DFT results

Compound, Symmetry, Theory, Remark, Formation energy referenced to the R-3m phases of Ca3P2O8 and Ca3As2O8 [meV/atom]
Ca3AsPO8, R3m, r2SCAN, doubtful: it includes the strain energy of another functional's geometry, 10.57